zinc blende GaN with Mg on 4.17% of the cation sites and Sn on 4.17% of the cation sites, stress-free, one quasi-random Ga44Mg2Sn2N48 cell
functional: r2SCAN+rVV10
average QTAIM atomic charge of Ga: 1.65 e
average QTAIM atomic charge of Sn: 2.02 e
average QTAIM atomic charge of Mg: 1.69 e
average QTAIM atomic charge of N: -1.67 e

Be/Ge co-doped zinc-blende GaN (12.5% Be and 12.5% Ge, as fractions of cation sites), unstressed, disorder represented by a single Ga36Be6Ge6N48 quasirandom cell
functional: r2SCAN+rVV10
average QTAIM atomic charge of Ga: 1.65 e
average QTAIM atomic charge of Ge: 2.05 e
average QTAIM atomic charge of Be: 1.73 e
average QTAIM atomic charge of N: -1.71 e

Li/P co-doped zinc-blende GaN (8.33% Li and 8.33% P, as fractions of cation sites), unstressed, disorder represented by a single Ga40Li4P4N48 quasirandom cell
functional: r2SCAN+rVV10
average QTAIM atomic charge of Ga: 1.65 e
average QTAIM atomic charge of P: 3.42 e
average QTAIM atomic charge of Li: 0.87 e
average QTAIM atomic charge of N: -1.74 e

(Mg, Ta) co-doped layered hexagonal GaN with 16.7% Mg and 8.33% Ta on the cation sites, layers held flat, unstressed, disorder represented by a single Ga36Mg8Ta4N48 quasirandom cell
functional: r2SCAN+rVV10
average QTAIM atomic charge of Ga: 1.70 e
average QTAIM atomic charge of Mg: 1.71 e
average QTAIM atomic charge of Ta: 2.55 e
average QTAIM atomic charge of N: -1.77 e

layered hexagonal (held flat) GaN with Ca on 8.33% of the cation sites and Zr on 8.33% of the cation sites, clamped to the wurtzite phase's (0001) plane at 0% biaxial strain, one quasi-random Ga40Ca4Zr4N48 cell
functional: r2SCAN+rVV10
average QTAIM atomic charge of Ga: 1.67 e
average QTAIM atomic charge of Ca: 1.40 e
average QTAIM atomic charge of Zr: 2.33 e
average QTAIM atomic charge of N: -1.71 e

GaN, layered hexagonal, buckling suppressed by constraint, Fe dopant on 4.17% of cation sites, unstressed, disorder represented by a single Ga46Fe2N48 quasirandom cell
functional: r2SCAN+rVV10
average QTAIM atomic charge of Ga: 1.71 e
average QTAIM atomic charge of Fe: 1.54 e
average QTAIM atomic charge of N: -1.70 e

polar orthorhombic (Pca21) Hf0.75Zr0.25O2 with Ga on 12.5% of the cation sites and compensating vacancies on 3.12% of the O sites, stress-free, one quasi-random Hf21Zr7Ga4O62 cell
functional: r2SCAN+rVV10
average QTAIM atomic charge of Ga: 2.01 e
average QTAIM atomic charge of Hf: 2.72 e
average QTAIM atomic charge of Zr: 2.69 e
average QTAIM atomic charge of O: -1.35 e